Simulation summary

compound & space group & system & theory & remark & result \\
\hline
diamond cubic Si & Fd-3m & complex formed by interstitial H and interstitial C, charge 0, spin 1/2, about C1 symmetry, nucleus: Si with 1 C at 1.91 Å and 3 Si at 2.32 to 2.44 Å, 2.77 Å from the atom with the most spin & r2SCAN on HSE06 geometries & the isotropic part lacks core polarization & ²⁹Si Fermi contact term -39.6 MHz; ²⁹Si anisotropic hyperfine parameter b (with A∥ = a + 2b) -1.38 MHz \\
NW2 & I41/amd & diffusion of interstitial Al & RPBE on r2SCAN geometries & not checked against measurements; the host's order may not be its lowest; a lower, wholly distorted structure isn't counted & 3D migration barrier 1.20 eV; dissolution energy of Al at the rate-limiting saddle point (reference: bulk aluminum) 7.10 eV; E_int − E_min, with E_int for the true interstitial and E_min for the lowest-energy form, on a host site 0.22 eV; migration barrier for purely interstitial diffusion, without occupying a host lattice site 0.98 eV \\
a-Si3N4 slab terminated by NH2 (4.3 nm⁻²) and NH (4.3 nm⁻²) & - & reaction N-H* + RuO4 → N-RuO3(OH)*, surface cell area 1.16 nm² & r2SCAN+rVV10 & its edge-sharing tetrahedra may be unusually reactive; one patch of a glass that a learned potential made; the slab has a lower form & newly formed H-O bond length in the product 0.96 Å; newly formed Ru-N bond length in the product 2.11 Å \\
gas-phase OH⁺ formation via e⁻ + ZrCl(OH)3 → ZrCl(OH)2 + OH⁺ + 2e⁻ & - & - & PBE0-D3(BJ)//ωB97X-D3(BJ) & not checked against measurements & thermochemical threshold at 0 K 18.19 eV \\
Janus 2H WSSe monolayer (no substrate) with substitutional N_Se & - & - & r2SCAN+rVV10 & such values missed their lab check & (+/0) CTL above the VBM -0.16 eV; (+/0) CTL below the CBM 2.01 eV; ε(+1/0) vs. vacuum -5.82 eV; (0/-) CTL above the VBM 0.80 eV; (0/-) CTL below the CBM 1.05 eV; ε(0/-1) vs. vacuum -4.86 eV \\
solid Co & P63/mmc & etch reaction Co(s) + Htfac(g) → Co(tfac)(g) + 0.5 H2(g) (tfac = trifluoroacetylacetonate) & r2SCAN+rVV10 & - & energy of the overall reaction per atom removed 2.78 eV \\
clean GaN(0001) with a 2×2 Ga-adatom reconstruction & - & neutral P atom on N's site, 1.05 nm² supercell & r2SCAN+rVV10 & - & avg. P-host bond length (P in atomic layer 2) 2.27 Å; average bond length between a P atom in the sixth atomic layer and its host neighbors 2.20 Å \\
reactant complex of the gas-phase reaction Hf(CH3O)3Cp + Si(OH)(CH3)(OSiH3)2 → Hf(OSi(CH3)(OSiH3)2)(CH3O)2Cp + CH3OH & - & singlet; second reactant: a molecular model of a silanol beside a methyl; surface modeled: a low-k organosilicate & r2SCAN-D4//ωB97X-D3(BJ) & not checked against measurements & ΔH(298 K) relative to separated reactants -55.8 kJ/mol \\